First-principles data

Crystal, Symmetry, System, Method, K–B nearest-neighbour bond length for charge +1 [Å]
boron nitride, F-43m, K interstitial (K_i), DD-RSH-CAM, 1.59